Simulation summary

According to the study of doping limits (r²SCAN, against HSE06's band edges), BeZn₃Te₄ in P4̄3m, cubic has a CBM energy minus n-type Fermi-level pinning energy of 0.98 eV, a p-type dopability limit above the valence band edge of -0.64 eV and a higher of the two doping limits, each measured into the gap from its band edge of 0.98 eV.
At the the study of doping limits (r²SCAN, against HSE06's band edges) level, AlInS₃ in P6₁, hexagonal shows a CBM energy minus n-type Fermi-level pinning energy of 0.19 eV, a p-type dopability limit above the valence band edge of 0.85 eV and a lower of the n-type and p-type doping limits of 0.19 eV.
At the the study of doping limits (r²SCAN+rVV10, against HSE06's band edges) level, In2GeSe in I-42d shows a CBM energy minus n-type Fermi-level pinning energy of -0.69 eV and a p-type dopability limit above the valence band edge of 0.37 eV.
At the the study of doping limits (r²SCAN, against HSE06's band edges) level, Tl2ZnSnTe4 in I-42m shows a CBM energy minus n-type Fermi-level pinning energy of 0.23 eV.